Compound & Space group & System & Functional & Remark & Result \\
\hline
amorphous indium gallium zinc oxide with an atomic ratio of In:Ga:Zn = 1:4:1 & - & O atom (of those within 4 Å) whose 1s level changes most at interstitial H (charge -1) & r²SCAN & such values missed their lab check; a learned potential made the glass; some sites include a lasting rearrangement of the glass; most sites probably have a lower form & ¹⁷O NMR quadrupolar coupling magnitude abs(C_Q), averaged over 32 sites 4.48 MHz; ¹⁷O C_Q magnitude (min of 32 sites) 1.78 MHz; upper end of the range of ¹⁷O C_Q magnitudes across 32 sites 6.26 MHz; ¹⁷O C_Q magnitude std. dev. (1σ, 32 sites) 1.19 MHz; site-averaged magnitude of C_Q for ¹⁷O coordinated to 2 Ga and 1 Zn (6 sites) 5.14 MHz; mean abs(C_Q) of ¹⁷O over 4 sites coordinated by 3 Ga 5.15 MHz \\
SiO$_{2}$ on a Si(001) substrate & - & Si dangling bond (backed by three Si, a centre of the Pb family) near the interface, 0.9 Å into the Si from interface 1, total charge -1, reaction: Si-H + H in a bond of the channel → bare Si + H2 & r2SCAN + harmonic transition-state theory & one path at one site in one model; the bonds that change differ from those named; the reactants have a lower arrangement; only H's modes are counted, with one too many at the saddle; no tunnelling; the same calculation in HSE06 missed its lab check & H/D KIE for the forward step at 125 °C 1.8; H/D KIE for the forward step at 400 °C 1.4 \\
GaP (gallium phosphide) & - & Ni substituting for Ga (NiGa), total magnetic moment 2 μB for q = -1 and 1 μB for q = -2 & r²SCAN & such values missed their lab check & reorganization energy in charge state -1, from the optimized geometry of charge state -2 0.16 eV; Huang–Rhys factor S for relaxation in charge state -1 from the geometry of charge state -2 8.1; effective mode energy in charge state -1, one-dimensional -1/-2 configuration coordinate 18 meV; reorganization energy in charge state -2, from the optimized geometry of charge state -1 0.15 eV; Huang–Rhys factor S for relaxation in charge state -2 from the geometry of charge state -1 7.8; effective mode energy in charge state -2, one-dimensional -1/-2 configuration coordinate 18 meV \\
amorphous indium-zinc oxide (2:1 In:Zn) & - & O atom (bonded to 3 In and 1 Zn; 2.81 Å from the defect) at an O vacancy (charge +2; the missing O was bonded to 2 In and 2 Zn; nearest metals Zn at 2.0 Å, In at 2.2 Å, Zn at 2.3 Å, In at 2.4 Å and In at 3.6 Å) & r²SCAN & not checked against measurements; a learned potential made the glass; includes a lasting rearrangement of the glass; without the cell's charged background, about 0.2 eV higher per unit of positive charge; with the core hole its sign may differ & initial-state chemical shift of the O 1s binding energy from its mean in the defect-free film -0.37 eV; defect-induced initial-state shift in the O 1s binding energy of the same atom 0.02 eV \\
porous organosilica glass (SiCOH) with Me/Si = 2/3 (simulation cell: Si$_{27}$C$_{18}$O$_{45}$H$_{54}$) & - & reaction Si-CH3 + HBr → Si-Br + CH4 of one molecule with one Si-CH3 bond, attack at the Si of one SiO3C1 unit, 1.84 Å bond picked for low saddle-point energy, leaving C attached to 3 H and 1 Si at 111°, 111° and 112° to this bond & r2SCAN on r2SCAN+rVV10 geometries & not checked against measurements; the glass is a bond-switching model & E(pre-reaction complex) − E(empty glass) − E(free molecule) -0.22 eV \\
AlN (aluminum nitride) & - & Li substituting for Al next to Ca substituting for Al (LiAl–CaAl), charge 0, spin 1/2, about C1 symmetry, nucleus: N with 1 N at 1.39 Å, 2 Al at 1.95 to 1.96 Å and 1 Li at 1.96 Å, 1.39 Å from the atom with the most spin & r2SCAN on HSE06 geometries & - & ¹⁴N quadrupole coupling constant e²qQ/h -4.33 MHz; integrated spin magnetization in the atom's Voronoi volume 0.390 electrons \\
Si on C's site near the interface of nitrided SiO2 on the polar faces of 4H-SiC & - & 0.7 Å into the 4H-SiC from interface 1, the Si face, (0001), of 4H-SiC against nitrided SiO2, at a site bonded to 4 Si & HSE & one site in one model; includes a wider rearrangement of the stack; its rebonding leaves an atom further out short of a bond; this method missed its lab check & U_eff = E(q+1) + E(q−1) − 2E(q) at q = +2 0.66 eV \\
amorphous indium gallium zinc oxide with an atomic ratio of In:Ga:Zn = 3:1:1 & - & O atom (bonded to 2 In, 1 Ga and 1 Zn; 3.51 Å from the defect) at an O vacancy (charge 0; the missing O was bonded to 2 In and 2 Zn; nearest metals Zn at 1.5 Å, In at 1.9 Å, In at 2.3 Å, Zn at 2.3 Å and Zn at 3.5 Å) & LAK on r2SCAN geometries & such values missed their lab check; a learned potential made the glass; it may ionize in a larger cell & ¹⁷O quadrupolar coupling constant C_Q -1.29 MHz \\
monoclinic HfO2(001) between Ti3AlC(001) electrodes & - & H on O's site (1.6 Å into the monoclinic HfO2(001) from the electrode's outer plane; nearest its centre are H at 0.0 Å, Ti at 1.8 Å and Hf at 2.0 Å) in a stack & PBEsol on r2SCAN geometries & atoms' shifts narrowly missed their lab check; one small model of the interface; the stack's own moments are left out & initial-state Ti 2p binding energy shift due to the defect, for a single atom 1.8 Å from the defect centre -0.25 eV; initial-state Hf 4f binding energy shift due to the defect, for a single atom 2.0 Å from the defect centre -0.06 eV; initial-state Hf 4f binding energy shift due to the defect, for a single atom 2.1 Å from the defect centre -0.09 eV; initial-state O 1s binding energy shift due to the defect, for a single atom 2.4 Å from the defect centre 0.23 eV; initial-state O 1s binding energy shift due to the defect, for a single atom 2.6 Å from the defect centre 0.02 eV; initial-state Al 2p binding energy shift due to the defect, for a single atom 2.6 Å from the defect centre 0.09 eV \\
Ti$_{2}$CN & I4$_{1}$/amd & vacancy-assisted Os migration, ordered alloy, substitutional on the Ti site, paired with a Ti vacancy & r²SCAN & this method missed its lab check; diffusion in real samples may be far faster & diffusion activation energy at the equilibrium vacancy concentration, bulk Ti reference 9.46 eV \\
α-Al$_{2}$O$_{3}$ & - & Y substituting for Al next to Y substituting for Al (YAl–YAl), charge -1, spin 1/2, about C1 symmetry, nucleus: Y with 7 O at 2.08 to 3.05 Å, part of the defect and with the most spin & PBEsol on HSE06 geometries & hardly checked against measurements for such a metal; the orbital term is left out, and may be large; the isotropic part lacks core polarization & isotropic HFCC of ⁸⁹Y -82.2 MHz; A$_{dip}$(⁸⁹Y) (A∥ = A$_{iso}$ + 2A_dip) -6.75 MHz \\
amorphous gallium-zinc oxide (1:2 Ga:Zn) & - & Zn atom (neighbours O at 1.92, 1.94 and 2.27 Å; H at 1.58 Å; nearest metal Zn at 2.73 Å; 1.58 Å from the defect) at interstitial H (charge -1; as H on metal; nearest metals Zn at 1.6 Å, Zn at 2.0 Å, Zn at 2.7 Å, Zn at 2.9 Å and Zn at 3.0 Å) & r2SCAN ΔSCF & not checked against measurements; a learned potential made the glass; usually not the lowest form at this charge; includes a lasting rearrangement of the glass; without the cell's charged background, about 0.2 eV higher per unit of positive charge & Zn 2p XPS binding energy shift vs. the mean over Zn atoms in the defect-free film 0.45 eV \\